Calculated properties

Formula; Space group; Method; Calculated energy band gap [eV]
hexagonal K₆AsBi; P6̄m2, hexagonal; HISS; 0.74